DFT results

compound  space group  system  method  result
ZrMo2O8  C2/m, no. 12  molybdenum on the zirconium site  r²SCAN+rVV10 with HSE06 band edges  emission FWHM at 300 K for hole capture in charge state +1 0.60 eV
K2H7P3O9(010)  P-1, no. 2  outermost layer H, subsurface KH, from the bulk band edges  r²SCAN  ionization potential (IP) 6.66 eV
In3SbTe2  Immm  -  r²SCAN+rVV10  heat of formation -0.32 eV/atom
Mo0.95Zr0.05Se2  R3m, no. 160  random alloy  r²SCAN+rVV10  average Mo–Se nearest-neighbor distance 2.53 Å; average Zr–Se nearest-neighbor distance 2.64 Å
hexagonal La2O3  P-3m1  Si on La's site next to Sr on La's site  PBE0  association energy (Si_La^{1+} + Sr_La^{0} -> (Si_La-Sr_La)^{1+}, positive = bound) 0.58 eV; association energy (Si_La^{1+} + Sr_La^{1-} -> (Si_La-Sr_La)^{0}, positive = bound) 0.31 eV; association energy (Si_La^{1-} + Sr_La^{1-} -> (Si_La-Sr_La)^{2-}, positive = bound) 0.03 eV
Sr0.3Ba2.7V2O8  R-3m, no. 166  random alloy  r²SCAN  mixing enthalpy ΔH_mix 3.1 meV/atom; interaction parameter of mixing Ω_mix 0.147 eV per shared site; D_calc 5.10 g cm⁻³; departure of the cell volume from Vegard's law (positive if larger) 0.1 %
AgScP2S6  P-31c, no. 163  hydrogen in an interstitial position  HSE06  (1+/1-) CTL above the VBM 1.65 eV; (1+/1-) CTL below the CBM 1.31 eV
α-As2Te3  C2/m  Sn on As's site, site 4i at 0.29 0 0.86  HSE06  E_ZPL (hole capture, initial charge -1) 0.48 eV; lattice relaxation energy for hole capture by the -1 charge state 0.11 eV; luminescence peak if a centre of charge -1 captures a hole radiatively 0.38 eV; emission FWHM at 300 K for hole capture in charge state -1 0.18 eV
Sr2TeAt2  P-3m1  -  r²SCAN+rVV10  monolayer ionization energy 6.33 eV; 1L electron affinity 3.24 eV; monolayer thickness between outermost atomic centers 7.72 Å; single-layer strain on separation from the parent crystal 0.0 %; bulk interlayer spacing 11.14 Å; minimum interatomic separation between neighbouring layers 4.38 Å
Ca2VO4Cl  Pbcm, no. 57  oxygen on the chlorine site  r²SCAN with HSE06 band edges  (2+/1+) CTL above the VBM 0.12 eV; (2+/1+) CTL below the CBM 4.81 eV; (1+/0) CTL above the VBM 1.42 eV; (1+/0) CTL below the CBM 3.51 eV; (0/1-) CTL above the VBM 2.58 eV; (0/1-) CTL below the CBM 2.35 eV
KPb2Br5(101)  I4/mcm, no. 140  outermost layer half a layer of Br, subsurface Br and Pb, from the bulk band edges  HSE06  electron affinity 3.28 eV
W2MnB2(100)  P4/mbm, no. 127  outermost layer half a layer of Mn, subsurface B  r²SCAN  scalar surface stress ½ Tr f (positive if tensile) 3.8 N/m